Calculated properties

Ru$_3$CoNi$_4$ (P2/m) | DFT-r2SCAN | density of states within about 0.4 eV of the Fermi level 1.166 states/eV per atom | spin polarisation near the Fermi level -21.84 % | largest spin moment on one atom 2.103 μB
ScNbC$_2$ (R$\bar{3}$m), neutral Sc on the Nb site, 28-atom simulation cell | DFT-PBEsol | density of states within about 0.4 eV of the Fermi level 0.234 states/eV per atom
Mg$_3$Ni$_{20}$B$_6$ (Fm$\bar{3}$m), neutral Mg on the Ni site (3-fold site), 29-atom simulation cell | DFT-r2SCAN | density of states within about 0.4 eV of the Fermi level 0.607 states/eV per atom
TaWS3Se (P3m1), Sb substituting for Se, 1 in 4 | r2SCAN+D3(BJ) | density of states within about 0.4 eV of the Fermi level 0.526 states/eV per atom
ZrCuSiAs (P4/nmm), neutral As on the Cu site, 32-atom simulation cell | DFT-PBE | density of states within about 0.4 eV of the Fermi level 0.279 states/eV per atom
PtSeTe (P3m1), Pt-site Sb, substituted fraction x = 1/9 | DFT (LDA) | density of states within about 0.4 eV of the Fermi level 0.361 states/eV per atom
SnGe$_3$ (P$\bar{4}$m2), neutral Li interstitial, 32-atom simulation cell | DFT-PBEsol | density of states within about 0.4 eV of the Fermi level 0.119 states/eV per atom
TaMo (R$\bar{3}$m) | rev-vdW-DF2 | density of states within about 0.4 eV of the Fermi level 0.764 states/eV per atom
Ga2PSb (R3m), Cd substituting for Ga (next to 1 P and 3 Sb), 25% Cd | DFT-PBEsol | density of states within about 0.4 eV of the Fermi level 0.175 states/eV per atom
Ti$_2$CN (P4/mmm), neutral C vacancy, 32-atom simulation cell | DFT-PBEsol | density of states within about 0.4 eV of the Fermi level 0.317 states/eV per atom
Ir$_2$PtPdSi$_4$ (Pm) | DFT-PBEsol | density of states within about 0.4 eV of the Fermi level 0.175 states/eV per atom
TiW (Pm$\bar{3}$m), neutral W on the Ti site, 32-atom simulation cell | DFT-PBEsol | density of states within about 0.4 eV of the Fermi level 1.356 states/eV per atom
Ta2CS2, sheet | DFT-PBEsol | density of states within about 0.4 eV of the Fermi level 0.249 states/eV per atom
Ti3CN2 (C2/m), neutral N-on-C antisite, 30-atom cell | DFT-PBEsol | density of states within about 0.4 eV of the Fermi level 0.354 states/eV per atom
hP12-WB2 (P63/mmc), N substituting for B (site 3 of 3), 4.17% N | DFT-PBEsol | density of states within about 0.4 eV of the Fermi level 0.383 states/eV per atom
RuCu$_3$Al$_8$ (C222) | DFT-PBEsol | density of states within about 0.4 eV of the Fermi level 0.393 states/eV per atom
TiSeTe (P$\bar{6}$m2) | DFT-r2SCAN | density of states within about 0.4 eV of the Fermi level 0.520 states/eV per atom
TiN (I4/mmm), -4.5% biaxial strain in the (001) plane | DFT-PBEsol | density of states within about 0.4 eV of the Fermi level 0.352 states/eV per atom
Nb$_4$C$_3$N$_2$ (C2/m) | DFT-r2SCAN | density of states within about 0.4 eV of the Fermi level 0.203 states/eV per atom
Mo$_6$PtAl (Pm$\bar{3}$) | DFT-r2SCAN | density of states within about 0.4 eV of the Fermi level 0.636 states/eV per atom
delta-HfN, neutral N vacancy, 32-atom simulation cell | DFT-PBE | density of states within about 0.4 eV of the Fermi level 0.330 states/eV per atom
antiperovskite Ti$_3$AlC, neutral Al vacancy, 35-atom simulation cell | DFT (LDA) | density of states within about 0.4 eV of the Fermi level 0.735 states/eV per atom
AgIn5S8 (F-43m), Zn substituting for In (6-fold site), 20% Zn | DFT-r2SCAN | density of states within about 0.4 eV of the Fermi level 0.311 states/eV per atom
TaC (P6$_3$mc), neutral C vacancy (site 2 of 2), 32-atom simulation cell | DFT-PBEsol | density of states within about 0.4 eV of the Fermi level 0.424 states/eV per atom